First-principles data

At the PW6B95-D3(BJ)//ωB97X-D3(BJ) level, the reactant complex of the gas-phase abstraction Pt(MeCp)(CH3)3 + F → Pt(MeCp)(CH2)(CH3)2 + HF (spin multiplicity 2) (remark: not checked against measurements) shows an enthalpy at 298 K relative to the separated reactants of -184.2 kJ/mol.

According to PW6B95-D3(BJ)//ωB97X-D3(BJ), the reactant complex of the gas-phase oxidative addition MoHCp(CO)2 + CH3OH → MoH2(CH3O)Cp(CO)2 (spin multiplicity 1) (remark: not checked against measurements) has an enthalpy at 298 K relative to the separated reactants of -88.1 kJ/mol.

According to ωB97M-V//ωB97X-D3(BJ), the pre-reactive complex for gas-phase ligand exchange between Rh(CH₃)₂Cl and Al(CH₃)₃ to form Rh(CH₃)₃ and Al(CH₃)₂Cl (spin multiplicity 1) (remark: not checked against measurements) has an enthalpy at 298 K relative to the separated reactants of -111.2 kJ/mol.

At the PW6B95-D3(BJ)//ωB97X-D3(BJ) level, the reactant complex of the gas-phase ligand exchange Mo(CH3)Cl4 + Al(CH3)3 → Mo(CH3)2Cl3 + Al(CH3)2Cl (doublet) (remark: not checked against measurements) shows an enthalpy at 298 K relative to the separated reactants of -40.0 kJ/mol.

At the PBE0-D3(BJ)//ωB97X-D3(BJ) level, the product-side complex along the gas-phase abstraction path from WOCl₄ + GeH₃ to WOCl₃ + GeH₃Cl (spin multiplicity 2) (remark: not checked against measurements; strong spin-orbit coupling is left out) shows an enthalpy at 298 K relative to the separated reactants of -166.8 kJ/mol.

At the PW6B95-D3(BJ)//ωB97X-D3(BJ) level, the pre-reaction complex of the gas-phase protolysis Hf(CH₃O)₂(OH)₂ + H₂O → Hf(CH₃O)(OH)₃ + CH₃OH (spin multiplicity 1) (remark: not checked against measurements) shows an enthalpy at 298 K relative to the separated reactants of -44.8 kJ/mol.

At the PBE0-D3(BJ)//ωB97X-D3(BJ) level, the reactant complex of the gas-phase abstraction Ta((CH3)3CN)(N(CH3)2)3 + CH3 → Ta((CH3)3CN)(CH3NCH2)(N(CH3)2)2 + CH4 (spin multiplicity 2) (remark: not checked against measurements) shows an enthalpy at 298 K relative to the separated reactants of -5.0 kJ/mol.

At the r²SCAN-D4//ωB97X-D3(BJ) level, an intermediate in the insertion reaction CoCl₂ + SiF₂ → Co(SiClF₂)Cl in the gas phase (quartet, with both the old and the new bonds) (remark: not checked against measurements) shows an enthalpy at 298 K relative to the separated reactants of -109.1 kJ/mol.